DFT results

chalcopyrite cadmium germanium arsenide (1 1 0) (space group I-42d, No. 122), 8.4 Å film by MS2 → EA 4.41 eV
copper(I) chloride (space group P4_2/ncm, No. 138), 2D sheet, 1 layer by PET-OMat-S+D3(BJ) (machine-learned potential) → energy of cleavage 0.33 J m-2
SrCuSb (space group P63/mmc), neutral Sb vacancy, 24-atom cell by r2SCAN → electronic density of states near the Fermi level (within about 0.4 eV) 0.242 states/eV per atom
GdFeO3-type SRO by PBE+rVV10L (remark: doubtful: it includes the strain energy of another functional's geometry) → E_f -1.86 eV per atom
ordered Si0.25Ge0.75 (space group P-4m2, No. 115) by WC (remark: doubtful: it includes the strain energy of another functional's geometry) → enthalpy of mixing ΔH_mix with respect to pure Fd-3m silicon and Fd-3m germanium 10.86 meV atom⁻¹
KMgBi, (100) film, about 7 Å thick (on the ordered crystal's own axes), with Hg for the outermost K by PBEsol → electron work function 4.38 eV
Hf2CSi (1 0 0) (space group Pmn2_1, No. 31), 8.0 Å film by PBE → electronic density of states near the Fermi level (within about 0.2 eV) 0.523 states/eV per atom
TiSnS2Se2 (space group P2/m, No. 10), 2D sheet, 1 layer by PBEsol → electronic density of states near the Fermi level (within about 0.2 eV) 0.223 states/eV per atom
WCo2 (space group Fd-3m, No. 227) by r2SCAN → electronic density of states near the Fermi level (within about 0.4 eV) 1.054 states/eV per atom, spin polarisation near the Fermi level -29.21 %, highest spin moment of any atom 1.893 μB
In2BSb3 (space group Imm2), (100) surface, 8.4 Å film by r2SCAN (remark: doubtful: it includes the strain energy of another functional's geometry) → surface energy 0.38 J m-2
rock-salt cadmium telluride (1 1 0), 6.4 Å film by PBE → electron work function 4.77 eV; vs measured: CdTe (F-43m): work function 5.7 eV (p-type, approximate value)
hcp silver (0001), 9.5 Å film by PBE → computed E_gap 0.00 eV; vs measured: bulk Ag (phase not stated): band gap 0 eV (a metal, no gap)
In3GaTeSe3 (space group P3m1, No. 156) by HSE06 → computed maximum bandgap in the neighbourhood of the Fermi energy 0.932 eV, computed E_LUMO − E_HOMO 0.932 eV
SrSnP (1 0 0) (space group P4/nmm, No. 129), 4.3 Å film by PBEsol → surface energy 0.73 J m-2
ordered Sc0.6Ga0.4N (space group C2/m, No. 12) by PBE → volume 10.9 Å³/atom
Sr2Ir3O8 (space group R-3m) by PBE → computed E_gap 0.00 eV
Al2Ga2MgZnO8 (space group Imm2) by r2SCAN → density 4.933 g/cc, average nearest-neighbor distance ⟨dNN⟩ 1.933 Å, cell parameter a 5.763 Å, b lattice parameter 5.838 Å, unit-cell parameter c 8.225 Å, mean separation ⟨d⟩ between zinc and its 4 closest neighbors 1.962 Å
Cs2MgTiBr6 (space group P-3m1, No. 164) by PET-OMat-S (machine-learned potential) → shear modulus (VRH average) 4.53 GPa, modulus of elasticity (Hill average) 12.07 GPa, max. Γ phonon freq. (computed cell) 265.1 cm-1, Voigt-Reuss-Hill Poisson ratio ν_VRH 0.332, polycrystalline longitudinal sound velocity 2.153 km s⁻¹, polycrystalline transverse sound velocity 1.079 km s⁻¹
PtCuNi (space group F-43m, No. 216), Va_Pt⁰ defect, 24-atom cell by PBEsol → mean radial shift ⟨Δr⟩ of the defect's first neighbours (negative if inward) -0.771 Å, max. displacement of host atoms 0.771 Å
ordered Ga0.25Al0.75N (space group Pm, No. 6), Va_Ga⁰ defect, 32-atom cell by PBE → total spin moment ms of the cell 3 μB, highest spin moment of any atom 0.428 μB
NbWS4 (space group P-6m2, No. 187), W_Nb⁰ defect, 24-atom cell by PBE+D3(BJ) → electronic density of states near the Fermi level (within about 0.4 eV) 0.284 states/eV per atom
Au2In3Sn (space group R3m), (11-20) surface, 7.0 Å film by PBEsol → surface energy 0.68 J m-2
Ti8C5 (space group R-3m), B substituting for C (site 3 of 3), 1 in 10 by PBEsol → electronic density of states near the Fermi level (within about 0.4 eV) 0.553 states/eV per atom
CoPtCu (11-20) (space group P3m1, No. 156), 6.6 Å film by EAM (force field) → surface energy 2.42 J m-2